With r2SCAN, we obtain for SiTa (space group #198) a distance between the nearest tantalum and silicon atoms of 2.54 Å. With r2SCAN, we obtain for Ca3S4Y (space group #47) an average QTAIM atomic volume of Ca of 13.1 Å³, an average QTAIM atomic volume of Y of 15.5 Å³ and an average QTAIM atomic volume of S of 31.0 Å³. Calculations on TaZn4Zr (space group #216) with r2SCAN yield a V/N of 15.5 Å³/atom. Calculations on Sr3PdIn3Sn2 (space group P-62m) with r2SCAN yield a ħω_p of 3.28 eV, a vF,rms of 5.54 ×10⁵ m/s, a λ × ρ0 of 26.9 ×10⁻¹⁶ Ω m², a minimum plasma frequency of 3.03 eV, a maximum plasma energy ħω_p of 3.40 eV and a resistivity–mean free path product along the best axis of 26.5 ×10⁻¹⁶ Ω m².